A gain peak (mostly the antisymmetric Si-O stretch of O bonded to two Si) in the infrared difference spectrum (after less before, reacting groups only, field normal to the surface, 20 cm-1 line width) of the step O-H* + SiMe3(NEt2) → O-SiMe2(NEt2)* + CH4 on low-cristobalite SiO2(101) (single-silanol coverage: 4.9 nm⁻²) (cell area 1.6 nm²) was studied in r2SCAN+rVV10 (remark: such values missed their lab check in r2SCAN+rVV10; the product may have lower forms), where its harmonic frequency equals 1111 cm-1.